Within GGA-PBEsol, UBN(100) surface in Cmcm (7.1 Å film) is found to have a DOS near EF (about ±0.2 eV) of 1.484 states/eV per atom.
TaPt in P4/nmm was studied in SCAN+rVV10, where its DOS near EF (about ±0.2 eV) equals 0.439 states/eV per atom and its average Fermi velocity equals 5.562 10⁵ m/s.
Within AM05, Ti2NbIn(001) surface in Cmcm (9.4 Å film) is found to have a DOS near EF (about ±0.2 eV) of 1.351 states/eV per atom.
A 2D sheet of BiTeSe4 in P2/m (4 layers) was studied in r2SCAN+D3(BJ), where its DOS near EF (about ±0.2 eV) equals 0.521 states/eV per atom.
Within SCAN+rVV10, TiCoNiZn(100) surface in I-4m2 (7.7 Å film) is found to have a DOS near EF (about ±0.2 eV) of 0.746 states/eV per atom.
In2BiTe(110) surface in Cmcm (9.1 Å film) was studied in GGA-PBEsol, where its DOS near EF (about ±0.2 eV) equals 0.295 states/eV per atom.
Within HSE06, Fe6SiGe2(10-10) surface in P-62m (22.3 Å film) is found to have a DOS near EF (about ±0.2 eV) of 0.332 states/eV per atom, a spin polarisation in the vicinity of the Fermi level of -19.97 % and a highest spin magnetic moment among all atomic sites of 3.029 μB.
The (11-20) surface of Ni2Cu4Al in R3m (5.1 Å film) was studied in GGA-PBEsol, where its DOS near EF (about ±0.2 eV) equals 0.794 states/eV per atom, its spin polarisation in the vicinity of the Fermi level equals -34.38 % and its highest spin magnetic moment among all atomic sites equals 0.516 μB.
The (11-20) surface of TiRu3Al2 in P-3m1 (8.5 Å film) was studied in GGA-PBEsol, where its DOS near EF (about ±0.2 eV) equals 0.743 states/eV per atom.
Within rev-vdW-DF2, TaMoB(001) surface in Cmcm (7.9 Å film) is found to have a DOS near EF (about ±0.2 eV) of 0.705 states/eV per atom.
SrSn5(010) surface in Immm (10.4 Å film) was studied in LDA (remark: doubtful), where its DOS near EF (about ±0.2 eV) equals 0.561 states/eV per atom.
LaAu2ZnAl(100) surface in I-4m2 (8.4 Å film) was studied in MS-PBEl, where its DOS near EF (about ±0.2 eV) equals 0.672 states/eV per atom.
YCoSb2(100) surface in P4/nmm (8.5 Å film) was studied in v2-sregTM, where its DOS near EF (about ±0.2 eV) equals 0.522 states/eV per atom, its spin polarisation in the vicinity of the Fermi level equals 7.93 % and its highest spin magnetic moment among all atomic sites equals 1.050 μB.
Within HISS, Y2FeCo3(10-10) surface in P63/mmc (13.2 Å film) (remark: doubtful: the cells may be in different spin or electronic states, so their differences needn't come from the stated change) is found to have a DOS near EF (about ±0.2 eV) of 0.340 states/eV per atom, a spin polarisation in the vicinity of the Fermi level of 18.70 % and a highest spin magnetic moment among all atomic sites of 3.000 μB.
Within HSEsol, AgCu2Al(100) surface in Pmmn (4.3 Å film) is found to have a DOS near EF (about ±0.2 eV) of 0.410 states/eV per atom.
Within HSE06, the (10-10) surface of TiNbGe in P-62m (11.9 Å film) is found to have a DOS near EF (about ±0.2 eV) of 0.548 states/eV per atom.
PdNiAuIn2(11-20) surface in P3m1 (4.3 Å film) was studied in vdW-DF-C09 (remark: doubtful), where its DOS near EF (about ±0.2 eV) equals 0.611 states/eV per atom.
ZrPtZnIn(110) surface in F-43m (6.9 Å film) was studied in HSE06, where its DOS near EF (about ±0.2 eV) equals 0.487 states/eV per atom.
Within HSE06, V2Sn(101) surface in I4/mmm (6.1 Å film) is found to have a DOS near EF (about ±0.2 eV) of 0.496 states/eV per atom.
The (100) surface of BaZn2Sb2 in P4/nmm (7.6 Å film) was studied in r2SCAN+SOC, where its DOS near EF (about ±0.2 eV) equals 0.452 states/eV per atom.
Within r²SCAN, Fe2Rh3Cu(10-10) surface in P-3m1 (7.2 Å film) is found to have a DOS near EF (about ±0.2 eV) of 0.560 states/eV per atom, a spin polarisation in the vicinity of the Fermi level of -62.15 % and a highest spin magnetic moment among all atomic sites of 3.490 μB.
TiTa in P4/nmm was studied in LDA, where its DOS near EF (about ±0.2 eV) equals 1.860 states/eV per atom and its average Fermi velocity equals 3.255 10⁵ m/s.
MgY2Ag in P4/mmm was studied in GGA-PBEsol, where its DOS near EF (about ±0.2 eV) equals 1.000 states/eV per atom, its average Fermi velocity equals 2.630 10⁵ m/s, its Hill shear modulus equals 28.17 GPa, its Hill-averaged Young's modulus equals 72.13 GPa, its C11 equals 84.41 GPa and its C12 equals 48.70 GPa.
Within GGA-PBEsol, YbFeGe(010) surface in C2/m (4.1 Å film) (remark: doubtful) is found to have a DOS near EF (about ±0.2 eV) of 2.192 states/eV per atom, a spin polarisation in the vicinity of the Fermi level of -47.10 % and a highest spin magnetic moment among all atomic sites of 1.635 μB.
A (110) film of CoPtCuAl5 (about 8 Å thick, with In for the outermost Al) was studied in GGA-PBEsol, where its DOS near EF (about ±0.2 eV) equals 0.449 states/eV per atom.
The (11-20) surface of BaMgAgGa in R3m (9.4 Å film) was studied in TM, where its DOS near EF (about ±0.2 eV) equals 0.492 states/eV per atom.
Within r²SCAN, LaIr2GeSi(100) surface in I4mm (4.1 Å film) is found to have a DOS near EF (about ±0.2 eV) of 0.495 states/eV per atom.
Sc6MnGa5(001) surface in Immm (13.9 Å film) was studied in HISS, where its DOS near EF (about ±0.2 eV) equals 0.245 states/eV per atom.
Within HSE12+SOC, ZrPtPdIn in F-43m is found to have a DOS near EF (about ±0.2 eV) of 0.442 states/eV per atom and an average Fermi velocity of 5.418 10⁵ m/s.
A (110)-oriented slab of PtZnIn (about 11 Å thick) was studied in HSE06 (remark: doubtful), where its DOS near EF (about ±0.2 eV) equals 0.369 states/eV per atom.
Within TASK, CaCu2As2 in P-3m1 is found to have a DOS near EF (about ±0.2 eV) of 0.571 states/eV per atom.
The (100) surface of SrMgGaGe2 in I-4m2 (4.3 Å film) was studied in GGA-PBEsol, where its DOS near EF (about ±0.2 eV) equals 0.837 states/eV per atom.